1. (001)-oriented anatase TiO2 after surface hydroxylation (4.7 × 10¹⁴ terminal OH groups/cm²), surface O atom (bonded to 2 H and Ti; donating 2 H bonds to Cl; 0.4 Å above the adsorbate-free surface's top heavy atom) beside intact adsorbed TiCl4, at a coverage of 0.78/nm²: r²SCAN on r²SCAN+rVV10 geometries (remark: the real surface's full reconstruction is left out; a bond of the surface opens) Q_Bader of O (ground state) -1.26 e, Bader charge on O in the core-hole state, including the charge of the hole -1.12 e